First-principles data

According to CCSD(T)//ωB97X-D3(BJ), gaseous MoFCl4 (name: tetrachlorofluoromolybdenum) (remark: not checked against measurements; a large triples correction) has a vertical ionization energy of 9.41 eV.

According to CCSD(T)//ωB97X-D3(BJ), gaseous GeF3(OH) (name: trifluoro(hydroxy)germane) (remark: not checked against measurements) has a vertical ionization energy of 13.73 eV, an adiabatic ionization energy of 12.68 eV, an adiabatic electron affinity of 0.89 eV and an anion vertical detachment energy of 3.34 eV.

According to r2SCAN-D4//ωB97X-D3(BJ), gaseous TaCl4(OPh) (name: tetrachloro(phenoxo)tantalum) (remark: not checked against measurements) has a vertical ionization energy of 8.80 eV, an adiabatic ionization energy of 8.27 eV, a vertical electron affinity of 1.48 eV, an adiabatic electron affinity of 2.00 eV and an anion vertical detachment energy of 2.31 eV.

According to CCSD(T)//ωB97X-D3(BJ), gaseous TaF3Cl (name: chlorotrifluorotantalum) (remark: not checked against measurements) has a vertical ionization energy of 8.62 eV, an adiabatic ionization energy of 7.49 eV, a vertical electron affinity of 1.11 eV, an adiabatic electron affinity of 2.09 eV and an anion vertical detachment energy of 2.73 eV.

According to B2GP-PLYP-D3(BJ)//ωB97X-D3(BJ), gaseous Ru(EtCp)Me (name: (ethylcyclopentadienyl)(methyl)ruthenium) (remark: not checked against measurements) has a vertical ionization energy of 7.11 eV and an adiabatic ionization energy of 6.79 eV.

According to ωB97M-V//ωB97X-D3(BJ), gaseous VEtCl3 (name: trichloro(ethyl)vanadium) (remark: not checked against measurements) has a vertical ionization energy of 8.96 eV, an adiabatic ionization energy of 8.72 eV, a vertical electron affinity of 2.92 eV, an adiabatic electron affinity of 3.45 eV and an anion vertical detachment energy of 3.88 eV.

At the r2SCAN-D4//ωB97X-D3(BJ) level, gaseous Zn(SMe) (name: (methanethiolato)zinc) (remark: not checked against measurements) shows a vertical ionization energy of 7.99 eV, an adiabatic ionization energy of 7.91 eV, a vertical electron affinity of 1.37 eV, an adiabatic electron affinity of 1.55 eV and an anion vertical detachment energy of 1.83 eV.

At the ωB97M-V//ωB97X-D3(BJ) level, gaseous Ru(CO)3(NCMe) (name: (acetonitrile)tricarbonylruthenium) (remark: not checked against measurements) shows a vertical ionization energy of 7.15 eV, a vertical electron affinity of 0.29 eV, an adiabatic electron affinity of 0.53 eV and an anion vertical detachment energy of 1.13 eV.

According to PBE0-D3(BJ)//ωB97X-D3(BJ), gaseous Si(tBu)F3 (name: (tert-butyl)trifluorosilane) (remark: not checked against measurements) has a vertical ionization energy of 10.70 eV and an adiabatic ionization energy of 9.67 eV.

According to r2SCAN-D4//ωB97X-D3(BJ), gaseous InMe2(GeH3) (name: (germyl)dimethylindium) (remark: not checked against measurements) has a vertical ionization energy of 8.51 eV, an adiabatic ionization energy of 7.71 eV, a vertical electron affinity of 0.24 eV, an adiabatic electron affinity of 0.84 eV and an anion vertical detachment energy of 1.52 eV.

According to r2SCAN-D4//ωB97X-D3(BJ), gaseous Pd(allyl)H (name: (allyl)hydridopalladium) (remark: not checked against measurements) has a vertical ionization energy of 8.28 eV, an adiabatic ionization energy (the cation is rearranged) of 7.06 eV, a vertical electron affinity of 0.62 eV, an adiabatic electron affinity of 0.95 eV and an anion vertical detachment energy of 1.30 eV.

At the r2SCAN-D4//ωB97X-D3(BJ) level, gaseous MoO2(OH)2 (name: dihydroxodioxomolybdenum) (remark: not checked against measurements) shows a vertical ionization energy of 11.14 eV, an adiabatic ionization energy of 10.66 eV, a vertical electron affinity of 0.26 eV, an adiabatic electron affinity of 1.29 eV and an anion vertical detachment energy of 2.23 eV.

According to PBE0-D3(BJ)//ωB97X-D3(BJ), gaseous As(OMe) (name: methoxoarsenic) (remark: not checked against measurements) has a vertical ionization energy of 8.30 eV, an adiabatic ionization energy of 8.07 eV, a vertical electron affinity of 0.72 eV, an adiabatic electron affinity of 0.84 eV and an anion vertical detachment energy of 0.90 eV.

According to ωB97M-V//ωB97X-D3(BJ), gaseous GeH2(OH2) (name: aquadihydridogermanium) (remark: not checked against measurements) has a vertical ionization energy of 8.46 eV, an adiabatic ionization energy of 7.72 eV, an adiabatic electron affinity (the anion is in loosely held pieces) of 0.95 eV and an anion vertical detachment energy (the anion is in loosely held pieces) of 1.45 eV.

According to ωB97M-V//ωB97X-D3(BJ), gaseous CF3C≡CH (name: 3,3,3-trifluoropropyne) has a vertical ionization energy of 11.98 eV and an adiabatic ionization energy of 11.65 eV.

According to ωB97M-V//ωB97X-D3(BJ), gaseous Zn(NCO)2 (name: bis(isocyanato)zinc) (remark: not checked against measurements) has a vertical ionization energy of 10.94 eV, an adiabatic ionization energy of 10.83 eV, a vertical electron affinity of 0.08 eV, an adiabatic electron affinity of 1.27 eV and an anion vertical detachment energy of 2.64 eV.

At the r2SCAN-D4//ωB97X-D3(BJ) level, gaseous B2Cl4 (name: diboron tetrachloride) (remark: this method's mean absolute error is over its lab check's limit) shows a vertical ionization energy of 10.10 eV and an adiabatic electron affinity of 1.98 eV.

According to r2SCAN-D4//ωB97X-D3(BJ), gaseous RhHCl2 (name: dichlorohydridorhodium) (remark: not checked against measurements; a ground state's spin is unsure) has a vertical ionization energy of 9.59 eV, an adiabatic ionization energy (the cation is rearranged) of 9.17 eV, a vertical electron affinity of 3.07 eV and an adiabatic electron affinity of 3.19 eV.

According to r2SCAN-D4//ωB97X-D3(BJ), gaseous CF3CF2CHF2 (name: 1,1,1,2,2,3,3-heptafluoropropane) (remark: this method's mean absolute error is over its lab check's limit) has a vertical ionization energy of 12.07 eV.

At the PBE0-D3(BJ)//ωB97X-D3(BJ) level, gaseous Ru(EtCp) (name: (ethylcyclopentadienyl)ruthenium) shows a vertical ionization energy of 5.57 eV.

According to B2GP-PLYP-D3(BJ)//ωB97X-D3(BJ), gaseous CaI2 (name: calcium diiodide) (remark: not checked against measurements) has a vertical ionization energy of 9.07 eV, an adiabatic ionization energy (the cation is rearranged) of 8.49 eV and an adiabatic electron affinity of 1.26 eV.

According to CCSD(T)//ωB97X-D3(BJ), gaseous AsOI2 (name: diiodooxoarsenic) (remark: not checked against measurements) has a vertical ionization energy of 8.96 eV, an adiabatic ionization energy (the cation is rearranged) of 8.09 eV and an adiabatic electron affinity of 4.12 eV.

At the CCSD(T)//ωB97X-D3(BJ) level, gaseous MoCl3 (name: molybdenum trichloride) (remark: not checked against measurements) shows a vertical ionization energy of 9.13 eV, an adiabatic ionization energy of 8.98 eV, a vertical electron affinity of 1.76 eV, an adiabatic electron affinity of 2.48 eV and an anion vertical detachment energy of 3.11 eV.

At the ωB97M-V//ωB97X-D3(BJ) level, gaseous SiCl2I2 (name: dichlorodiiodosilane) shows a vertical ionization energy of 9.74 eV and an adiabatic ionization energy of 9.45 eV.